Calculations on the reaction [C6H6N]* + Hf(NMe2)4 → NMe2* + [C6H6N]Hf(NMe2)3 (Hf(NMe2)4 = tetrakis(dimethylamido)hafnium) at a full inhibitor layer of aniline (bound by aniline + OH* → C6H6N* + H2O; 3.6 per nm²), less one molecule per cell, on w-CoO(0001) with a bridging OH density of 5.7 × 10¹⁴ cm⁻² (Co native oxide model) (1.40 nm² supercell, gas pressure 10 Pa) with transition-state theory on r²SCAN+rVV10 (remark: not checked against measurements; a higher saddle may lie on the way; from a constrained structure, not a true saddle; in the adsorbed product the ligand only bridges to the surface; the products lie above the transition state; the top may be a constrained point on the way into the layer; with estimated vibrations) yield a decadic logarithm of the reverse reaction rate constant, k in s⁻¹, at 250 °C of 9.1.
Calculations on the gas-phase dissociative electron attachment e⁻ + TiH(NHMe)3 → TiH(NHMe)2⁻ + NHMe with r²SCAN-D4//ωB97X-D3(BJ) (remark: not checked against measurements) yield an E$_{th}$ (thermochemical, 0 K) of 3.45 eV.
Calculations on the C-Ge pair (C$_{\mathrm{O}}$–Ge$_{\mathrm{Si}}$) in α-quartz silicon(IV) oxide (charge -1, spin 1/2, about C1 symmetry, nucleus: O with 2 Si at 1.60 to 1.65 Å, 2.81 Å from the atom with the most spin) with DD-PBE0 on HSE06 geometries yield a ¹⁷O hyperfine coupling (A$_{xx}$ + A$_{yy}$ + A$_{zz}$)/3 of -8.93 MHz, an anisotropic ¹⁷O hyperfine coupling constant b (A∥ = a + 2b) of -4.78 MHz, a ¹⁷O quadrupolar coupling constant C$_Q$ of -5.14 MHz and a site spin magnetisation (Voronoi-cell integration) of 0.028 electrons.
Calculations on the reaction Ru(EtCp)2 → C14H17Ru* + H* (by C-H scission; Ru(EtCp)2 = bis(ethylcyclopentadienyl)ruthenium) at a full inhibitor layer of 1,2-ethanedithiol (bound by ethanedithiol → C2H5S2* + ½ H2; 3.2 per nm²), less one molecule per cell, on Ru(0001) (clean surface) (1.57 nm² supercell, gas pressure 10 Pa) with transition-state theory on rev-vdW-DF2//r²SCAN+rVV10 (remark: not checked against measurements; assumes that the H is carried off; with estimated vibrations) yield a log10(r$_{net}$ / s⁻¹) per site at 150 °C, competing reactions neglected of 4.2, a log10(r$_{net}$ / s⁻¹) per site at 250 °C, competing reactions neglected of 4.0 and a log10(r$_{net}$ / s⁻¹) per site at 350 °C, competing reactions neglected of 3.6.
Calculations on the reactant-side complex (gas-phase silylation, MoCl$_4$ + SiH$_4$ → Mo(SiH$_3$)Cl$_3$ + HCl) (triplet spin state) with r²SCAN-D4//ωB97X-D3(BJ) (remark: not checked against measurements) yield an enthalpy at 298 K with respect to the infinitely separated reactants of -6.0 kJ/mol.
With HSE06//r²SCAN+rVV10, we obtain for the reaction O(surface) + Cl2(g) → 2 Cl(surface) + 1/2 O2(g) on Cl-substituted m-HfO$_2$($\bar{1}$11), initially bare, with 1.5 O per nm² removed and 2 Cl added for each (lateral cell area of 1.31 nm²) (remark: not checked against measurements) a ΔE$_r$ averaged over coverage from 0 to this value of -1.28 eV.
Calculations on (Al, Ta) co-doped rutile TiO$_2$ with 1 Al and 1 Ta on Ti sites in 8 formula units (MoO$_2$-clamped (101) epitaxial film, most stable arrangement identified, space group P1, ideal rutile axis convention, fixed-strain monodomain values at 0 K) with PBEsol (remark: the same calculation in r2SCAN+rVV10 missed its lab check; for one orientation of the dopants; r2SCAN+rVV10 missed a lab check of how strain shifts anatase's soft mode; undoped rutile TiO2 comes out much too soft) yield an induced out-of-plane polarisation at a field of 1 MV/cm, in the softer sense of 9.37 μC cm⁻² and a stored energy density U (E = 1 MV/cm, out of plane, softer polarity) of 4.32 J/cm³.
With r²SCAN+rVV10//rev-vdW-DF2, we obtain for CpH adsorbed on Si-terminated IrSi(011) (axes b < a < c) (remark: the same calculation in rev-vdW-DF2 missed its lab check) an adsorption energy E$_{ads}$ (negative = bound) of -2.28 eV and a formation energy relative to CH$_4$(g) and H$_2$(g) of 4.48 eV.
Calculations on the aqueous cleavage of the Si-O bond of SiF3-OSi(OH)F2 (a cluster model of SiO2) by HF2⁻ (3 further explicit waters, etchant at 1 mol/L, associative path) with PBE0-D3(BJ)/SMD//B3LYP-D4 (remark: this method missed its lab check) yield a Gibbs free energy of the reactant complex relative to the separated reactants at 25 °C of 10.4 kJ/mol, a first transition-state Gibbs energy referenced to infinitely separated reactants (silicon–fluorine bond formation and 2 hydrogen transfers, 25 °C) of 11.2 kJ/mol, a free energy of intermediate 1 (adduct) at 25 °C with respect to the separated reactants of -37.7 kJ/mol, a free energy of the second transition state (Si–F bond formation and hydrogen transfer) with respect to the isolated reactants at 25 °C of -14.6 kJ/mol, a relative free energy at 25 °C of the adduct formed as the second intermediate, with the sum of the isolated reactants set to zero of -37.6 kJ/mol and a G$_{rel}$ of the 3rd TS (Si–O bond scission with H transfer, T = 25 °C, zero at isolated reactants) of -37.9 kJ/mol.
Calculations on a neutral Co atom interacting with a neutral Pb atom in vacuum (ΔE = E$_{pair}$ − ΣE_atom, lowest electronic state identified) with scalar-relativistic Hartree-Fock (remark: not checked against measurements; lacks spin-orbit coupling, which matters here) yield an interaction energy at a separation of 1.6 Å of 17.03 eV, an interaction energy at a separation of 1.8 Å of 7.781 eV, an interaction energy at a separation of 2 Å of 3.185 eV and an interaction energy at a separation of 2.2 Å of 1.040 eV.
Calculations on the dissociation of adsorbed MoO$_2$(NH$_3$)Br into adsorbed MoO$_2$(NH$_2$)Br and H on Mo/N-terminated β-Mo$_2$N(001) with harmonic transition-state theory on optB88-vdW//rev-vdW-DF2 (remark: the same calculation in rev-vdW-DF2 missed its lab check on barriers) yield a log10 of the forward rate coefficient in s⁻¹ at 200 °C of 7.6, a log10 of the forward rate coefficient in s⁻¹ at 300 °C of 8.4, a log10 of the forward rate coefficient in s⁻¹ at 400 °C of 8.9 and a common logarithm of the rate constant of the back reaction in s⁻¹ per site, at 300 °C and unit coverages of -1.1.
Calculations on the reaction C6H6N* + H2O → aniline + OH* at a full inhibitor layer of aniline (bound by aniline + OH* → C6H6N* + H2O; 2.7 per nm²) on Mo native oxide, modeled as a-MoO$_3$ with 4.1 OH/nm² (1.46 nm² supercell, gas pressure 10 Pa) with transition-state theory on rev-vdW-DF2//r²SCAN+rVV10 (remark: r2SCAN+rVV10 missed its lab check on layers' densities and losses; from a constrained structure, not a true saddle; one patch of a glass that a learned potential made; with estimated vibrations) yield an Arrhenius activation energy of the surface reaction starting from the adsorbed state at 250 °C of 0.60 eV, a log10 of the rate constant from the adsorbed state in s⁻¹ at 250 °C of 9.3 and a log10 of the reactive sticking probability at 250 °C of -3.8.